Calculated properties

Formula	Space group	Theory	Result
C<sub>7</sub>H<sub>4</sub>Ag<sub>3</sub>O<sub>5</sub>P	No. 14	r²SCAN+rVV10	average Bader charge of Ag 0.66 e; average Bader charge of H 0.08 e; average Bader charge of C 0.12 e; average Bader charge of P 3.66 e; average Bader charge of O -1.37 e
AlSi<sub>3</sub>Y<sub>3</sub>	No. 63	r²SCAN	average Bader charge of Y 1.52 e; average Bader charge of Al 0.62 e; average Bader charge of Si -1.73 e
AlFe<sub>6</sub>V	No. 123	r²SCAN	average Bader charge of V 0.89 e; average Bader charge of Fe -0.37 e; average Bader charge of Al 1.36 e
K<sub>4</sub>Pu<sub>3</sub>S<sub>8</sub>Zr	No. 166	r²SCAN+rVV10	average Bader charge of K 0.80 e; average Bader charge of Pu 1.74 e; average Bader charge of Zr 2.14 e; average Bader charge of S -1.32 e
ScPtAg	Cmcm	r²SCAN	average Bader charge of Sc 1.67 e; average Bader charge of Pt -1.39 e; average Bader charge of Ag -0.27 e
Ti6NbMo2	P-3m1	r²SCAN	average Bader charge of Ti 0.72 e; average Bader charge of Nb -1.61 e; average Bader charge of Mo -1.35 e
Ba2Pd4Zn3In	P-4m2	r²SCAN	average Bader charge of Ba 1.27 e; average Bader charge of Pd -0.81 e; average Bader charge of Zn 0.13 e; average Bader charge of In 0.30 e
NiAs-type zirconium monotelluride	-	r²SCAN	average Bader charge of Zr 1.35 e; average Bader charge of Te -1.35 e
AuIrNb<sub>2</sub>	No. 123	r²SCAN	average Bader charge of Nb 1.08 e; average Bader charge of Ir -1.22 e; average Bader charge of Au -0.95 e
AlBe<sub>2</sub>LiTe<sub>4</sub>	No. 121	r²SCAN+rVV10	average Bader charge of Li 0.86 e; average Bader charge of Be 1.55 e; average Bader charge of Al 2.01 e; average Bader charge of Te -1.49 e
Ba<sub>3</sub>In<sub>6</sub>Sn<sub>5</sub>	No. 59	r²SCAN	average Bader charge of Ba 1.27 e; average Bader charge of In -0.15 e; average Bader charge of Sn -0.59 e
Al<sub>12</sub>LaPd<sub>6</sub>	No. 166	r²SCAN	average Bader charge of La 1.42 e; average Bader charge of Pd -2.82 e; average Bader charge of Al 1.29 e